compound & symmetry & system & functional & remark & result & experiment \\
\hline
In3Al3PSb5 & Pmm2 & on the lattice of In3Ga3PSb5 & r2SCAN & - & DOS near E$_{F}$ (about ±0.4 eV) 0.382 states/eV per atom & - \\
Se$_{8}$VW$_{3}$ & #187 & under biaxial strain of +1.6% in the (10-10) plane, other dimensions fixed & rev-vdW-DF2 & - & total magnetic moment per atom 0.07 μB per atom & - \\
MgSn5Se6 & C2/m & - & PBEsol & doubtful: it includes the strain energy of another functional's geometry & formation energy -0.60 eV/atom & - \\
RuGe2 & Cmce & - & PBEsol & - & formation energy -0.14 eV/atom & - \\
GaSb & - & under biaxial strain of -2.4% in the (001) plane, other dimensions fixed & r2SCAN & - & mean nearest-neighbour distance 2.613 Å; smallest first-neighbour distance of gallium 2.613 Å; largest Ga–ligand distance in the first coordination shell 2.613 Å & - \\
C$_{6}$Nb$_{3}$Ti$_{2}$W & #12 & - & SevenNet-0 (machine-learned potential) & without LO-TO splitting & highest optical phonon frequency at Γ 649 cm⁻¹ & - \\
corundum-type Mg$_{4}$O$_{9}$Ta$_{2}$ & - & under biaxial strain of -1% in the (11-20) plane & PBEsol & - & effective mass of electrons 1.04 m_0 & - \\
As$_{2}$S$_{2}$Te & #139 & using the Sb$_{2}$S$_{2}$Te cell parameters & HSE06 & - & computed band-gap energy 0.00 eV & - \\
IrMnO$_{4}$ & #26 & - & HSE06+D3(BJ) & doubtful & total magnetic moment per atom 0.33 μB per atom & - \\
Co$_{8}$W & #139 & - & LDA & - & total magnetic moment per atom 0.96 μB per atom & - \\
Co$_{3}$Fe$_{3}$Ni & #107 & under biaxial strain of +1.2% in the (110) plane & PBEsol & - & DOS near E$_{F}$ (about ±0.2 eV) 0.955 states/eV per atom; spin polarisation near the Fermi level -47.13 %; largest on-site spin moment 2.489 Bohr magnetons; energy difference ΔE with respect to the unstrained lattice 1.462 meV per atom; average of the two in-plane principal stresses (tension taken as positive) 1.772 GPa & - \\
Ag$_{4}$S$_{6}$SeTe & #1 & - & LAK & doubtful: it includes the strain energy of another functional's geometry & formation energy -0.14 eV/atom & - \\
GeSiTa$_{4}$V$_{6}$ & #164 & - & MS2 & doubtful: it includes the strain energy of another functional's geometry & formation energy -0.30 eV/atom & - \\
S$_{4}$SeSr$_{6}$Te & #12 & 1.5 GPa & HSE06 & - & cell length a 7.519 Å; b-axis lattice constant 13.01 Å; unit-cell parameter c 7.515 Å; mass per unit volume 4.132 g/cm³; mean nearest-neighbour distance 2.985 Å; smallest first-neighbour distance of sulfur 2.948 Å & - \\
TaTi$_{2}$ & #227 & - & LDA & - & DOS near E$_{F}$ (about ±0.2 eV) 2.113 states/eV per atom; largest on-site spin moment 0.000 Bohr magnetons & - \\
gamma-CsI$_{3}$Pb & #62 & under biaxial strain of -0.75% in the (001) plane & HSE06 & - & computed smallest direct gap 3.321 eV & - \\
C$_{8}$H$_{6}$N$_{2}$O$_{2}$Se$_{4}$ & #2 & using the C$_{8}$H$_{6}$N$_{2}$O$_{2}$S$_{4}$ cell parameters & r2SCAN+D3(BJ)-ATM & - & effective mass of electrons 0.56 m_0 & - \\
AgGa$_{3}$PdRhY$_{3}$ & #174 & -0.75% axial strain in the [11-20] direction & CHGNet 0.3.0 (machine-learned potential) & - & energy difference ΔE with respect to the unstrained lattice 0.073 meV per atom; tension-positive uniaxial stress -0.120 GPa & - \\
PdTaF6 & Fm-3m & - & MACE-MPA-0 (machine-learned potential) & - & mean atomic volume 20.8 Å³/atom & - \\
Al$_{2}$Au$_{2}$Sr & #129 & - & MACE-MPA-0 (machine-learned potential) & - & arithmetic mean of the Voigt and Reuss shear moduli 27.00 GPa; Hill Young's modulus E$_{H}$ 71.57 GPa; elastic stiffness c11 115.7 GPa; elastic stiffness c12 30.52 GPa; elastic stiffness c13 57.03 GPa; elastic stiffness c33 95.04 GPa & - \\
Cd$_{2}$Mg$_{2}$S$_{2}$SeTe & #6 & - & r2SCAN & - & mean atomic volume 27.2 Å³/atom & - \\
S$_{4}$Se$_{4}$TaW$_{3}$ & #44 & under biaxial strain of -1.6% in the (010) plane & r2SCAN+D3(BJ) & - & mean atomic volume 19.1 Å³/atom & - \\
In2Sn5 & R-3m & - & WC & doubtful & DOS near E$_{F}$ (about ±0.2 eV) 0.442 states/eV per atom & - \\
TiFePd2 & I4/mmm & - & PET-OMat-S (machine-learned potential) & - & formation energy -0.40 eV/atom & - \\
Cs$_{2}$HgRb$_{2}$Sb$_{2}$ & #166 & under biaxial strain of -2% in the (0001) plane & PBEsol & - & mean atomic volume 49.1 Å³/atom & - \\
La$_{2}$STe$_{2}$ & #166 & - & HSE06+D3 & - & mean atomic volume 35.6 Å³/atom & - \\
BaPtGe & P213 & - & LAK & doubtful: it includes the strain energy of another functional's geometry & formation energy -1.02 eV/atom & - \\
rhombohedral S & #148 & under biaxial strain of -2.25% in the (11-20) plane & DD-r2SCANH & - & computed band-gap energy 3.90 eV & unstrained S (orthorhombic, Fddd): band gap = 2.6 eV \\
BaKP & #216 & - & HSE06 & - & mass per unit volume 3.098 g/cm³; mean nearest-neighbour distance 3.305 Å; cell length a 7.633 Å; average nearest-neighbor distance at the 8-coordinate P site 3.305 Å & - \\
EuHgSe$_{4}$Sn & #40 & - & PBE+U & - & formation energy -1.05 eV/atom & - \\
Ag2PdAl3 & P3m1 & - & EAM (force field) & doubtful: it relaxed to a cell whose proportions differ from the given one's by over 8% & wavenumber of the lowest-lying optical phonon at the Brillouin zone centre (negative if imaginary) 33.96 cm⁻¹ & - \\
cubic perovskite KNbO$_{3}$ & - & -1% axial strain in the [001] direction & r2SCAN+D3(BJ)-ATM & - & computed smallest direct gap 2.646 eV & - \\